Computed values

VSn3S3Se5 (Pm), sheet, 1L nanosheet
functional: LDA
remark: doubtful
vacuum work function: 5.78 eV

CdZn3S3Se (P3m1), neutral cadmium monovacancy, 32-atom supercell
functional: LDA
remark: doubtful: the moment doesn't fit the electron count, so bands are partly filled on this k-mesh
total spin moment per cell: 0.740 μ_B
max. atomic spin moment m_s: 0.137 μ_B